A sheet of B2PN was studied in r2SCAN, where its ionisation energy equals 5.01 eV.
A freestanding sheet of MoSSe was studied in PBEsol (remark: doubtful), where its ionisation energy equals 5.31 eV.
Within HSE06@PBE, a freestanding sheet of W2S3Se (remark: doubtful) is found to have an ionisation energy of 5.51 eV.
A freestanding sheet of InGaS2 (uniaxial ε = -0.5% along the shortest lattice translation) was studied in PBE0@PBE, where its ionisation energy equals 7.20 eV.
A freestanding sheet of BiSbTe3 was studied in PBEsol, where its ionisation energy equals 5.16 eV.
A freestanding sheet of ZrNBr (under an in-plane biaxial strain of -1%) was studied in RPBE, where its ionisation energy equals 6.25 eV.
Within PBEsol, a sheet of WMoSe4 (+1.5% uniaxial strain in its plane, at right angles to a shortest lattice vector, other dimensions held) is found to have an ionisation energy of 5.28 eV.
A freestanding sheet of GaTeCl was studied in r2SCAN, where its ionisation energy equals 6.88 eV.